Simulation summary

MACE-MPA-0 (machine-learned potential) run on CuAgO2 [Pmna] finished: E_form = -0.48 eV atom⁻¹
MACE-MPA-0 (machine-learned potential) run on TaCo2In [Fm-3m] finished: lowest zone-center optical phonon frequency (negative if imaginary) = 156.3 cm-1
PBEsol run on K6OTe2 [P-3m1] finished: direction-averaged optical dielectric constant = 4.099, Tr(κ_L)/3 at 300 K = 0.728 W/m-K, κ_lat ⊥ c at 300 K = 0.716 W/m-K, phonon thermal conductivity along the c-axis at 300 K = 0.752 W/m-K, average κ_L at 300 K (isotopically pure) = 0.730 W/m-K, static refractive index n(0) averaged over directions = 2.025
r²SCAN run on NbRuNiAl [I-4m2], at p = 6 GPa finished: DOS within ~0.2 eV of E_F = 0.570 states/eV per atom, mean Fermi velocity ⟨v_F⟩ = 2.485 10⁵ m/s
PBEsol run on Li4CdN2 [R-3m] finished: cell volume per atom = 10.9 Å³ per atom
r2SCAN0 run on RbZnAs [P4/nmm] finished: computed E_gap = 1.51 eV
PBEsol run on Co2AlGe2 [P-3m1] finished: bulk modulus = 157 GPa
PET-OMat-S (machine-learned potential) run on cubic YOF [F-43m] (remark: without LO-TO splitting) finished: highest optical phonon frequency at Γ = 412 cm-1
PBEsol run on Cs4ZnSb2 [R-3m] finished: direction-averaged hole mass m_h (harmonic mean) = 1.095 m0, G_H = 4.64 GPa, modulus of elasticity (Hill average) = 12.22 GPa, elastic stiffness constant C11 = 18.25 GPa, elastic stiffness constant C12 = 7.65 GPa
r²SCAN run on PbSi7C2Ge6 [Imm2], uniaxial [001] strain of -0.8% finished: maximum first-shell bond length around silicon = 2.308 Å, mean transverse normal strain = 0.284 %
r²SCAN run on AuPt2 [P-3m1] finished: elastic stiffness constant C13 = 177.9 GPa, elastic stiffness constant C33 = 300.4 GPa, elastic stiffness constant C44 = 25.28 GPa, Poisson's ratio (Voigt–Reuss–Hill average) = 0.408, longitudinal wave velocity of the polycrystalline aggregate = 3.768 km s⁻¹, shear sound speed (polycrystalline) = 1.484 km s⁻¹
SCAN+rVV10 run on BaAu2O2 [I4_1/amd] finished: m_e* = 0.32 m0
PET-OMat-S (machine-learned potential) run on NbVFe [Imma], (010) biaxial strain, ε = -1.2% finished: cell volume per atom = 13.9 Å³ per atom
r²SCAN run on Cd2HgSSe2 [P1] finished: m_e* = 0.06 m0
LDA run on NbCo4Al5 [P4/mmm] finished: DOS within ~0.2 eV of E_F = 0.534 states/eV per atom
LDA run on Co3N [P6322], +1.5% uniaxial strain along [0001], other dimensions held finished: net magnetic moment μ = 0.59 μB per atom